compound	symmetry	method	cell parameter a [Å]	unit cell dimension b [Å]	lattice parameter c [Å]	density [g/cm³]	mean nearest-neighbour (NN) spacing [Å]	cell angle beta (conventional cell) [degrees]
HfSn4S9Se	No. 8	r2SCAN+D3(BJ)	22.48	3.666	8.772	4.849	2.564	104.7